First-principles data

| compound | space group | case | functional | remark | r²SCAN barrier height E_b for dissociative chemisorption of gaseous H2S [eV] |
|---|---|---|---|---|---|
| rhombohedral Ni3Si4 | No. 166 | (10-14) surface | r²SCAN | on (10−14), with the saddle 0.42 eV below the gas | 0.00 |
| orthorhombic Pt3Sc2Si5 | No. 36 | (010) surface | r²SCAN | on (010), with the saddle 0.25 eV below the gas | 0.00 |
| orthorhombic ZnNiGd | No. 62 | (210) surface | the study of a molecule's splitting in DFT (r2SCAN, on a path from the gas that only a learned potential relaxed) | on (210) | 0.00 |
| orthorhombic BiPd6Mg5 | No. 65 | (010) surface | r²SCAN | on the MgPd side of (010), with the saddle 0.26 eV below the gas | 0.00 |
| half-Heusler BiPdY | - | (100) surface | r²SCAN | on (100) | 0.00 |
| tetragonal In5PdPr | No. 123 | (112) surface | r²SCAN | on (112), with the saddle 0.16 eV below the gas | 0.00 |
| monoclinic Pd7La3Ge4 | No. 12 | (20-1) surface | the study of a molecule's splitting in DFT (r2SCAN, on a path from the gas that only a learned potential relaxed) | on the Pd side of (20−1) | 0.00 |
| tetragonal PtZrLa | No. 129 | (001) surface | the study of a molecule's splitting in DFT (r2SCAN, on a path from the gas that only a learned potential relaxed) | on (001) | 0.00 |